GdVO4 [I41/amd], Ti substituting for Gd, 1 in 6 by DFT-PBEsol => energy of substitution 3.77 eV
C14 Laves phase TaCo<sub>2</sub>, molybdenum substitutional on tantalum, sublattice concentration 1/12 by SevenNet-l3i5 (machine-learned potential) => energy of substitution 0.37 eV
TaPO<sub>5</sub> [No. 129], germanium substitutional on phosphorus, sublattice concentration 1/8 by DFT-r2SCAN (remark: doubtful) => energy of substitution 5.19 eV
ScInAl<sub>2</sub>N<sub>4</sub> [No. 25], zinc substitutional on aluminum (site 1 of 2), sublattice concentration 1/8 by MACE-MPA-0 (machine-learned potential) => energy of substitution 2.96 eV
Ca<sub>2</sub>Rh<sub>3</sub>P [No. 166], palladium substitutional on rhodium, sublattice concentration 1/12 by SCAN+rVV10 (remark: doubtful: it includes the strain energy of another functional's geometry) => energy of substitution -0.22 eV
cubic SrTiO3 [Pm-3m], Mo substituting for Ti, 1 in 8 by r²SCAN+rVV10 => energy of substitution 4.33 eV
Sr<sub>2</sub>CoNbO<sub>6</sub> [No. 225], sulfur substitutional on oxygen, sublattice concentration 1/24 by DFT-r2SCAN => energy of substitution 4.40 eV
ε-indium sulfide, antimony substitutional on sulfur, sublattice concentration 1/24 by DFT-HSE06 => energy of substitution 2.72 eV
Nb<sub>3</sub>Co<sub>8</sub>Pt [No. 156], hafnium substitutional on niobium (next to 12 Co, 1 Nb and 3 Pt), sublattice concentration 1/9 by SOGGA11 (remark: not the ground state; doubtful: it includes the strain energy of another functional's geometry) => energy of substitution -0.75 eV
SrCuSF [No. 129], arsenic substitutional on sulfur, sublattice concentration 1/8 by PET-OMat-S (machine-learned potential) => energy of substitution 1.51 eV
Ti4MoCo3 [P4/mmm], Hf substituting for Ti (next to 4 Co, 4 Mo and 6 Ti), 1 in 16 by DFT-PBEsol => energy of substitution 0.38 eV
In<sub>6</sub>TeS<sub>3</sub>Se<sub>2</sub> [No. 156], arsenic substitutional on sulfur (site 2 of 3), sublattice concentration 1/9 by SevenNet-0 (machine-learned potential) (remark: doubtful: it includes the strain energy of another functional's geometry) => energy of substitution 1.13 eV
Mg3Cd3S2Te4 [P1], Bi substituting for Te (site 3 of 4), 1 in 12 by DFT-HSE06 (remark: doubtful: it includes the strain energy of another functional's geometry) => energy of substitution 2.56 eV
Ba2Ag2AsSb [P-6m2], Ge substituting for As, 1 in 4 by AM05 (remark: doubtful: it includes the strain energy of another functional's geometry) => energy of substitution 1.12 eV
CdGaNO [No. 29], lead substitutional on gallium, sublattice concentration 1/8 by PBEsol+D3(BJ) (remark: doubtful: it includes the strain energy of another functional's geometry) => energy of substitution 3.23 eV
MgAu<sub>5</sub>Al [No. 123], copper substitutional on gold (12-fold site), sublattice concentration 1/20 by DFT-r2SCAN => energy of substitution 0.38 eV